DFT results

CoPd3Ti8 [#123], (110) biaxial strain, ε = +1% by MACE-MPA-0 (machine-learned potential) => strain energy 1.719 meV atom⁻¹, avg. in-plane stress (+ = tension) 1.718 GPa
AlO3Ru [#221] by r²SCAN => volumetric mass density 5.084 g/cm^3, mean NN distance 2.090 Å, a 3.860 Å, average of the 12 shortest interatomic distances from the Al site 2.729 Å
O9PbSi4 [#188] by LAK (remark: doubtful: it includes the strain energy of another functional's geometry) => formation energy per atom -2.81 eV per atom
Ge2O8TiZr [#82] by HSE06 => calculated band gap 4.40 eV
Ca3CrO6 [#146] by r²SCAN => volumetric mass density 3.546 g/cm^3, mean NN distance 1.969 Å, a 5.629 Å, c-axis lattice parameter 13.73 Å, mean distance between the Ca site and its first-shell neighbors 2.361 Å
K2LaN4Re [#82] by HSE06 (remark: doubtful: it relaxed to a cell whose proportions differ from the given one's by over 8%) => formation energy per atom -0.58 eV per atom
B6Pu [#123] by TASK => DOS near EF (about ±0.4 eV) 0.341 states/eV per atom, largest atomic spin magnetic moment 5.411 μ_B
CoCrPd6 [#123] by PBEsol (remark: not the ground state) => net spin moment 0.74 μB/atom
AsBrSe [#186] by PET-OMAD-S+D3(BJ) (machine-learned potential) => incompressibility 38 GPa
Co4Ga [#87] by LDA => formation energy per atom -0.10 eV per atom
FePdS2 [#187] by PBEsol+DMFT => max. long-lived d moment (PM state) 1.125 μ_B, largest unscreened (instantaneous) d-shell local moment 2.034 μ_B, quasiparticle mass enhancement 1/Z 2.084
Cu6InNi [#187] by PET-OMat-S (machine-learned potential) => V/N 12.9 A^3/atom